aqueous redox couple [WOF₄(H₂O)]⁻/[WF₄(OH)(H₂O)]⁻, written as [WOF₄(H₂O)]⁻ + H⁺ + e⁻ ⇌ [WF₄(OH)(H₂O)]⁻ by r2SCAN-D4/SMD//B3LYP-D4 with no outer waters (remark: the same calculation in ωB97M-V/SMD missed its lab check; the method's mean absolute error on like measurements is 0.26 V) => standard reduction potential vs SHE -1.16 V
the aqueous half-reaction [WF4(OH)(H2O)] + H⁺ + e⁻ ⇌ [WF4(H2O)2] by LC-ωPBE-D3(BJ)/SMD//B3LYP-D4 with no outer waters (remark: the same calculation in ωB97M-V/SMD missed its lab check; the method's mean absolute error on like measurements is 0.44 V) => standard reduction potential vs SHE -0.20 V